PBE+U run on HfAl2BaO6 (space group #155) finished: effective mass of electrons = 0.53 m₀
MACE-MPA-0 (machine-learned potential) run on pyrite-type NiAs2 (space group Pa-3) finished: min. optical phonon freq. at Γ (imag. as negative) = 94.27 cm⁻¹